DFT results

reaction CHNH2* → CNH2* + H* on Si-terminated ZrSi2(021) (axes c < a < b) by optB88-vdW//rev-vdW-DF2 (remark: the same calculation in rev-vdW-DF2 missed its lab check) -> E_a from the adsorbed reactant 1.00 eV